Computed values

wurtzite GaN with Gd on 8.33% of the cation sites, stress-free, one quasi-random Ga44Gd4N48 cell, lowest unconstrained path found for polarization reversal in 48 formula units by r2SCAN+rVV10 (remark: 4f levels left out) => average volume per cation in the transition-state structure 24.24 Å3, transition-state c/a ratio 1.645, theoretical E$_{gap}$ (at the transition state) 2.1 eV
protolytic elimination of CH$_4$ from B(CH$_3$)$_3$ + HCl to form BCl(CH$_3$)$_2$ in the gas phase by transition-state theory with Eckart tunneling on ωB97M-V//ωB97X-D3(BJ) (remark: this method missed its lab check on rates) => log10 k$_{HPL}$ at 100 °C (k in cm³/molecule/s) -24.9, log10 k$_{HPL}$ at 200 °C (k in cm³/molecule/s) -22.4, log10 k$_{HPL}$ at 300 °C (k in cm³/molecule/s) -20.8, log10 k$_{HPL}$ at 400 °C (k in cm³/molecule/s) -19.6
initially bare monoclinic HfO2(-111), after adsorbing 3.1 HF per nm², 1.31 nm² cell by r2SCAN+rVV10 (remark: a rebuilt layer, which a real surface needn't reach) => pre-modification mean Bader charge of surface O that becomes bonded to 1 added H -1.28 e, mean atoms-in-molecules (AIM) Bader charge after the modification for surface O having 1 added H in its coordination shell -1.31 e, ⟨d(O–Hf)⟩ of the intact back bonds before modification for surface O bonded to 1 of the added H atoms 2.021 Å, ⟨d(O–Hf)⟩ of the intact back bonds after modification for surface O bonded to 1 of the added H atoms 2.149 Å
reaction Mo((CH3)3CN)2(N(CH3)2)* → Mo((CH3)3CN)2* + N(CH3)2* on Mo(110) by rev-vdW-DF2 => r(Mo···N) of the scissile bond in the transition structure 2.65 Å, rigid-slab imaginary frequency at the first-order saddle point, given as a positive number 228 cm-1, total net Bader charge of the adsorbed species in the TS geometry -1.61 e, ZPE(TS) − ZPE(reactant state) -0.03 eV
polar orthorhombic Hf$_{0.5}$Zr$_{0.5}$O$_2$ (space group 29) with cation-site Lu at 6.25% and compensating O vacancies on 1.56% of the O sublattice, (111) thin film under +2% epitaxial strain, equal biaxial, one Hf$_{15}$Zr$_{15}$Lu$_2$O$_{63}$ SQS supercell, single-domain, Cartesian 1 along the longest lattice vector of the polar cell, 3 along +P with fluorite as the zero of polarization by GGA-PBEsol (remark: not checked against measurements) => e33 -1.15 C/m², e31 -2.03 C/m², e32 -1.69 C/m², e15 -0.31 C/m², e24 0.76 C/m²
α-cristobalite SiO$_2$(101) with 4.9 F atoms per nm², ligand transfer F* + Si(CH3)4 → CH3* + SiF(CH3)3, which hands CH3 to a top Si atom (originally bonded to 3 O and 1 F), 1.63 nm² supercell by ωB97M-V//r2SCAN+rVV10 (remark: not checked against measurements) => energy of adsorption before the reaction step (negative if bound) -0.37 eV, E$_{rxn}$, isolated reactants to isolated products -0.30 eV, reaction energy before product desorption, relative to the separated reactants -0.67 eV, energy change on desorption of the gaseous product 0.38 eV
clean (110) facet of W, (cyclopentadienyl)tris(dimethylamido)hafnium adsorbed on a full inhibitor layer of trimethylamine (bound by NMe3 → C3H8N* + ½ H2; 3.4 per nm²), 1.48 nm² surface unit cell, gas-phase pressure of 10 Pa by transition-state theory on r2SCAN+rVV10 (remark: not checked against measurements; with estimated vibrations) => log10 of the equilibrium fractional coverage of the molecular (non-dissociated) precursor state at 250 °C, ignoring its reactions -8.7
cubic aluminum monophosphide, gallium atom occupying an aluminum lattice site ($\mathrm{Ga_{Al}}$), neutral charge state, defect density 1×10²⁰ cm⁻³ by r2SCAN + T-matrix and Boltzmann transport (remark: this method missed its lab check) => lattice thermal conductivity (LTC) at T = 200 K 90.8 W m⁻¹ K⁻¹, lattice thermal conductivity (LTC) at T = 400 K 48.1 W m⁻¹ K⁻¹, lattice thermal conductivity (LTC) at T = 600 K 32.9 W m⁻¹ K⁻¹